crystal  space group  system  functional  remark  calculated E_gap [eV]  measured
orthorhombic In4NP2As  Pmm2  Pmm2 order with 29% unlike pairs  PBEsol+D3(BJ)  -  0.0  -
monoclinic Zn4Ca2SrBaGe4  C2/m  on the lattice of BaSrCa2Zn4Sn4  LDA  doubtful: it relaxed to a cell whose proportions differ from the given one's by over 8%  0.0  -
tetragonal Hg2Cd2MgTe5  I-4m2  +2% uniaxial strain along [001]  LDA  doubtful: the gap is so narrow that the bands may be crossed or inverted  0.1  -
rock-salt potassium bromide  Fm-3m  -3% uniaxial strain along [111]  PBEsol  -  4.3  unstrained KBr (rock-salt, Fm-3m): band gap = 7.5 eV (approximate)